Calculated properties

Formula & Case & Functional & Remark & Minimum energy thermochemically required for the reaction at 0 K [eV] \\
\hline
IrCl⁻ formation from gaseous IrCl(CO) by electron-induced dipolar dissociation with loss of CO⁺ & - & r2SCAN-D4//ωB97X-D3(BJ) & not checked against measurements; a ground state's spin is unsure & 14.84 \\
gas-phase ion-pair formation e⁻ + Se(NHMe)2 → Se(NHMe)⁻ + NHMe⁺ (rearranged) + e⁻ & - & ωB97M-V//ωB97X-D3(BJ) & not checked against measurements & 6.69 \\
GeH$_{3}$⁻ formation through loss of neutral CF$_{3}$ in DEA to gaseous GeH$_{3}$(CF$_{3}$) & - & CCSD(T)//ωB97X-D3(BJ) & not checked against measurements & 1.69 \\
gas-phase dissociative ionization e⁻ + GaHMe2 → GaMe2 + H⁺ + 2 e⁻ & - & B2GP-PLYP-D3(BJ)//ωB97X-D3(BJ) & not checked against measurements & 16.93 \\
formation of the RuOI⁺/O⁻ ion pair in electron collisions with free RuO$_{2}$I molecules & - & r2SCAN-D4//ωB97X-D3(BJ) & not checked against measurements; a ground state's spin is unsure & 12.79 \\
Cl-atom loss on electron ionization of gaseous FeCl(CO)$_{2}$ (products: Fe(CO)$_{2}$⁺ + Cl + 2 e⁻) & - & B2GP-PLYP-D3(BJ)//ωB97X-D3(BJ) & not checked against measurements; a ground state's spin is unsure; spin-contaminated & 10.27 \\
F-atom loss on electron ionization of gaseous IrF$_{3}$(NH$_{2}$) (products: IrF$_{2}$(NH$_{2}$)⁺ + F + 2 e⁻) & - & PBE0-D3(BJ)//ωB97X-D3(BJ) & not checked against measurements & 12.53 \\
the gas-phase dissociative electron attachment e⁻ + MoO2Cl(OMe) → MoOCl(OMe) + O⁻ & - & ωB97M-V//ωB97X-D3(BJ) & not checked against measurements; unsure, as CCSD(T) disagrees & 4.56 \\
the gas-phase dissociative ionization e⁻ + CF3CH2I → CH2ICF2⁺ + F + 2 e⁻ & parent molecule: 1,1,1-trifluoro-2-iodoethane & ωB97M-V//ωB97X-D3(BJ) & - & 12.90 \\
gas-phase dissociative electron attachment e⁻ + Zn(OH)(dmap) → Zn(OH) + dmap⁻ & dmap: 1-dimethylamino-2-propoxo & r2SCAN-D4//ωB97X-D3(BJ) & not checked against measurements & 2.32 \\
Cl-atom loss on electron ionization of gaseous WF$_{4}$Cl$_{2}$ (products: WF$_{4}$Cl⁺ + Cl + 2 e⁻) & - & B2GP-PLYP-D3(BJ)//ωB97X-D3(BJ) & not checked against measurements & 11.77 \\
gas-phase dissociative electron attachment e⁻ + PdCp → Pd⁻ + Cp & - & PBE0-D3(BJ)//ωB97X-D3(BJ) & not checked against measurements; a structure keeps a stray imaginary mode & 1.29 \\
gas-phase dissociative ionization e⁻ + OiPr → Me2CO⁺ + H + 2 e⁻ & parent molecule: isopropoxyl radical & CCSD(T)//ωB97X-D3(BJ) & not checked against measurements & 10.10 \\
gas-phase dissociative electron attachment e⁻ + Sn(OMe)2 → Sn(OMe) + OCH3⁻ & - & B2GP-PLYP-D3(BJ)//ωB97X-D3(BJ) & not checked against measurements & 2.07 \\
gas-phase dissociative ionization e⁻ + ZnMe(NSi2H6) → ZnMe + NSi2H6⁺ (rearranged) + 2 e⁻ & - & CCSD(T)//ωB97X-D3(BJ) & not checked against measurements & 10.09 \\
the gas-phase dissociative electron attachment e⁻ + Ta(tBu)Cl4 → TaCl4 + tBu⁻ & - & ωB97M-V//ωB97X-D3(BJ) & not checked against measurements & 1.98 \\